{"compound": "reaction CoCp(CO)2(g) + 4 SiH3Cl(g) → CoSi2(s) + 2 SiCl2(g) + 5/2 C2H2(g) + 2 CO(g) + 6 H2(g)", "method": "optB88-vdW//rev-vdW-DF2", "remark": "this method missed its lab check, putting depositions too far uphill", "electronic reaction energy [eV]": 7.95, "reaction free energy with each gas at 1 bar (200 °C) [eV]": 2.56, "reaction free energy with each gas at 1 bar (300 °C) [eV]": 1.56, "reaction free energy with each gas at 1 bar (400 °C) [eV]": 0.56}
{"compound": "clean Si(001)-2×1", "system": "reaction GeH4(g) → GeH3* + H* (dissociative adsorption; GeH3 goes to the Ge atom and H to the Si atom) at the two atoms of one dimer (bare Si and bare Ge), 2.36 nm² cell", "method": "rev-vdW-DF2//r2SCAN+rVV10", "remark": "not checked against measurements", "adsorption energy before reaction (negative if bound) [eV]": -0.47, "reaction energy (from the separated reactants to the product) [eV]": -1.81}
{"compound": "bare TiN(100) surface", "system": "reaction Ru(tmm)(CO)3 → Ru(tmm)(CO)2* + CO* (Ru(tmm)(CO)3 = tricarbonyl(trimethylenemethane)ruthenium) at a full inhibitor layer of ethanethiol (bound by EtSH → C2H5S* + ½ H2; 5.0 per nm²), 1.78 nm² supercell", "method": "r2SCAN+rVV10", "remark": "not checked against measurements; a higher saddle may lie on the way; from a constrained structure, not a true saddle", "transition-state energy (relative to the separated reactants) [eV]": 1.43, "shift of the transition-state energy by the inhibitor (inhibited less uninhibited surface, each at its best site) [eV]": 2.20}
{"compound": "Mo (110), bare", "system": "dicarbonyl(methylcyclopentadienyl)(nitrosyl)molybdenum adsorbed, 1.12 nm² supercell", "method": "RPBE//r2SCAN+rVV10", "remark": "not checked against measurements; the adsorbed molecule has a nearly broken bond", "molecular adsorption energy (negative if bound) [eV]": -3.45}
{"compound": "aqueous GeH2(SiH3)-OH + HF + H3O⁺ reaction (Ge–O cleavage, SiGe cluster model)", "system": "1 M pre-complexed etchant, +3 explicit H2O, associative route", "method": "r2SCAN-D4/SMD//B3LYP-D4", "remark": "this method missed its lab check; the change with temperature is unreliable; rough, as its top isn't a saddle", "log10 of the Eyring rate per bond in s⁻¹ (80 °C, 1 mol/L of preassociated etchant)": 6.4}
{"compound": "alpha-Al2O3", "space_group": "R-3c", "system": "S on O's site, charge 0, atom: O with 4 Al at 1.83 to 2.09 Å, 2.7 Å from the defect", "method": "PBEsol ΔSCF on r2SCAN geometries", "remark": "such values missed their lab check", "core-level O 1s binding-energy shift (relative to the perfect crystal) [eV]": -0.33}
{"compound": "amorphous HfO2 between TiN(001) electrodes", "system": "O atom (bonded to 2 Hf at 1.99 to 2.11 Å and 1 Ti at 2.11 Å; 2.1 Å into the amorphous HfO2 from the electrode's outer plane) in a stack", "method": "r2SCAN ΔSCF", "remark": "atoms' shifts narrowly missed their lab check; one small model of the interface; the stack has a lower, rebuilt form; the oxide's binding energies are probably too high", "core-level O 1s binding energy (from the Fermi level, calibrated to one measured line) [eV]": 530.70}
{"compound": "amorphous InGaO_x (In/Ga = 1/5)", "system": "Ga atom (neighbours O at 1.84, 1.88 and 1.89 Å; H at 1.58 Å; nearest metal Ga at 2.77 Å; 1.58 Å from the defect) at an O vacancy holding one H (charge 0; as H on metal; the missing O was bonded to 1 In and 2 Ga; nearest metals Ga at 1.8 Å, Ga at 2.0 Å, In at 2.1 Å, Ga at 3.6 Å and Ga at 3.6 Å)", "method": "LAK on r2SCAN geometries", "remark": "a learned potential made the glass; it may ionize in a larger cell; this form is never the stable one in HSE06", "net s spin on the atom (in its PAW sphere) [electrons]": 0.007, "net p spin on the atom (in its PAW sphere) [electrons]": 0.010, "net d spin on the atom (in its PAW sphere) [electrons]": 0.005}